Computed values

MS-B86bl gives Co2SnGe in P21/c a mean density of states in a window of roughly ±0.4 eV centred on E_F of 0.740 states/eV per atom.
PET-MAD-S 1.6 (machine-learned potential) gives BeHg4Te5 in Cm a bulk modulus K of 42 GPa.